Compound	System	Theory	Remark	d$_{TS}$(Ru–S), reacting atoms [angstrom]	d$_{TS}$(Ru–C), reacting atoms [angstrom]
a-Si$_{3}$N$_{4}$ with 4.3 NH$_{2}$/nm² and 4.3 NH/nm²	reaction [C2H5S2]* + Ru(tmm)(CO)3 → [C2H5S2]Ru(tmm)(CO)2* + CO (Ru(tmm)(CO)3 = tricarbonyl(trimethylenemethane)ruthenium) at a full inhibitor layer of 1,2-ethanedithiol (bound by ethanedithiol + NH2* → C2H5S2* + NH3; 3.4 per nm²), 1.16 nm² surface unit cell	r²SCAN+rVV10	an unconfirmed saddle; one patch of a glass that a learned potential made; the reference layer relaxed to a lower form; the slab has a lower form	3.08	2.70